First-principles data

Calculations on PdNiCuSn (Pmmm) with r2SCAN yield a DOS near EF (about ±0.4 eV) of 0.423 states/eV per atom.
Calculations on Al3InAsSb3 (Cm) with r2SCAN yield a bulk modulus B of 57 GPa.
With HSE06, we obtain for substitutional Cd on the Al site (Cd_Al) (next to 1 As and 3 P) in Al6P5As (C222) (1-in-24 replacement) a calculated largest energy gap near the Fermi level of 2.003 eV and a calculated highest occupied to lowest unoccupied eigenvalue gap of 0.000 eV.
Calculations on InNi5 (Cmmm) with PBEsol yield a lattice parameter along the a axis of 3.637 Å, a lattice parameter b of 10.74 Å, a cell parameter along the c axis of 3.611 Å, a density of 9.615 g/cc, an average nearest-neighbor distance of 2.467 Å and a shortest interatomic distance d_min of 2.417 Å.
Calculations on Pb substituting for Tl (site 1 of 2) in RbTl2InBr4 (P2/m) (1 in 8) with r2SCAN yield an energy of substitution of 1.57 eV.
Calculations on the Cu2NbZr3 (101) surface (P4/mmm) (9.3 Å thick layer) with r2SCAN yield a workfunction of 3.63 eV.
Calculations on B1 ScSe with rev-vdW-DF2 yield a DOS near EF (about ±0.4 eV) of 0.653 states/eV per atom.
Calculations on substitutional Ge on the Sn site (Ge_Sn) in Sn2Tl2S3 (C2/c) (1-in-8 replacement) with PET-OMat-S (machine-learned potential) yield an energy of substitution of 0.40 eV.
Calculations on the Ni3Co4 (100) surface (Immm) (3.6 Å thick layer) with r2SCAN yield an average nearest-neighbor distance of 2.304 Å, a z_max − z_min of the slab's atomic positions of 2.284 Å and a shortest interatomic distance d_min of 2.217 Å.
With HSE06, we obtain for the (11-20) surface of Ge2Si7C (R3m) (7.5 Å film) a DOS near EF (about ±0.2 eV) of 0.197 states/eV per atom.
Calculations on Ag7Ni (Fmmm) with HSE06 yield a DOS near EF (about ±0.4 eV) of 0.275 states/eV per atom.
Calculations on a neutral B interstitial (B_i) in InSb4Te7 (P-3m1) (supercell size: 36 atoms) with rev-vdW-DF2 yield a DOS near EF (about ±0.4 eV) of 0.242 states/eV per atom.
With r2SCAN, we obtain for a neutral Re monovacancy (V_Re) in ReLa2LiO6 (P2_1/c) (supercell size: 40 atoms) an average nearest-neighbor outward relaxation at the defect site of 0.248 Å and a maximum displacement of a host atom from its unrelaxed position of 0.486 Å.
Calculations on substitutional Se on the S site (Se_S) (3-fold site) in Mo3S4 (R-3) (1-in-16 replacement) with r2SCAN yield a lattice parameter along the a axis of 9.275 Å, a cell parameter along the c axis of 10.93 Å, a ⟨dNN⟩ (dopant site, 3-fold coordination) of 2.545 Å and a relative change in volume per atom of 0.267 %.
With PBEsol, we obtain for CsTiSe2 (C2/c) (remark: doubtful: the gap is so narrow that the bands may be inverted) a hole conductivity effective mass (directional harmonic mean) of 2.905 m0.
Calculations on substitutional As on the Sb site (As_Sb) (5-fold site) in BiRh4Sr2Sb3 (C222) (1-in-9 replacement) with PET-MAD-S 1.6 (machine-learned potential) yield an energy of substitution of -0.24 eV.
With HSE12s, we obtain for the (001) surface of YRe4Si2 (P42/mnm) (8.2 Å film) a workfunction of 4.58 eV.
Calculations on a neutral N monovacancy (V_N) (site 3 of 6) in Al3Ga5N6As2 (P3m1) (supercell size: 48 atoms) with LDA yield a DOS near EF (about ±0.4 eV) of 0.155 states/eV per atom.
Calculations on substitutional Pb on the Al site (Pb_Al) in AlGa5As5Sb (Pm) (1-in-4 replacement) with vdW-DF3-opt2 yield a calculated highest occupied to lowest unoccupied eigenvalue gap of 0.000 eV.
Calculations on neutral antisite Ag on the Zr sublattice (Ag_Zr) in Al2AgZr2 (P4/mbm) (supercell size: 40 atoms) with optB88-vdW yield a DOS near EF (about ±0.4 eV) of 0.558 states/eV per atom.
Calculations on substitutional Hg on the Au site (Hg_Au) in NiAuSb (F-43m) (1-in-8 replacement) with PBEsol (remark: doubtful) yield an energy of substitution of 0.14 eV.
With PBEsol+DMFT, we obtain for the L10 NiCo (110) surface (P4/mmm) (6.9 Å thick layer) a max. long-lived d moment (PM state) of 1.634 Bohr magnetons and a largest unscreened (instantaneous) d-shell local moment of 1.873 Bohr magnetons.
Calculations on the Zn2IrMg2 (001) surface (C2/c) (9.9 Å thick layer) with PBEsol yield a DOS near EF (about ±0.2 eV) of 0.341 states/eV per atom.
Calculations on the K2NiF4-type ZrBa2O4 (100) surface (6.3 Å thick layer) with WC yield a calculated Eg^dir of 3.049 eV.